Task: estimate the r2SCAN+U+rVV10 result for Cu2TiF8 [C2/m, #12].
Answer: average Cu Bader charge 1.46 e, average Ti Bader charge 2.60 e and average F Bader charge -0.69 e

Q: What does r2SCAN meta-GGA give for TaNbWMn [P4mm]?
A: The Ta-5d N(E_F) per eV per Ta atom is 0.28, the Nb-4d N(E_F) per eV per Nb atom is 0.33, the W-5d N(E_F) per eV per W atom is 0.79 and the Mn-3d N(E_F) per eV per Mn atom is 0.64.

Q: What does r2SCAN meta-GGA give for Sc6CBi2 [Fm-3m, #225]?
A: The d(log moment)/d(log volume) is 1.03 and the bulk modulus is 74.0 GPa.

Q: What does r2SCAN+rVV10 give for BiIn2Te3 [Immm, #71]?
A: The spectral width of the hyperbolic regime is 0.00 eV and the average interband dielectric loss factor ε″ over the 800–2500 nm band is 38.

Task: estimate the r2SCAN+U shifted to the HSE06 gap result for Li4ZnFeO6 [C2, #5].
Answer: long-wavelength refractive index 3.10, ε_∞ 9.60, n at 589 nm 2.30, optical anisotropy Δn in the long-wavelength limit 0.885, birefringence (λ = 589 nm) 0.565 and direct absorption onset at α = 1 μm⁻¹ 1.16 eV

Task: estimate the r2SCAN+rVV10 shifted to the HSE06 gap result for AgCdCl3 [C2/m, #12].
Answer: refractive index n for 589 nm light polarised at 36° to the c axis 1.91, refractive index n_b at 589 nm 1.94 and real part of the refractive index at 589 nm with the electric field 42° off the a axis 1.97

Task: estimate the r2SCAN meta-GGA result for HfZr2CoRh2Al3 [Amm2, #38].
Answer: minimum cobalt–aluminum bond distance d_min 2.44 Å, minimum rhodium–aluminum bond distance d_min 2.70 Å, minimum hafnium–rhodium bond distance d_min 2.74 Å and minimum zirconium–rhodium bond distance d_min 2.76 Å

Task: estimate the HSE06 hybrid DFT result for LiAgCaCl4 [Imma, #74].
Answer: calculated minimum direct band gap 4.88 eV and calculated band-gap energy (incl. SOC) 4.83 eV